r²SCAN+U run on MnPO4·H2O (C2/c) finished: formation energy from the elements = -1.96 eV/atom